Calculated properties

1. monoclinic FrNiO2 [C2/m]: r²SCAN+U francium electric field gradient (V_zz) 17.6 ×10²¹ V/m², EFG asymmetry (Fr) 0.49, nickel electric field gradient (V_zz) -11.7 ×10²¹ V/m², EFG asymmetry (Ni) 0.53, magnitude of C_Q(Ni) 45.8 MHz, highest zero-field quadrupole resonance frequency of the Ni nuclei 24.0 MHz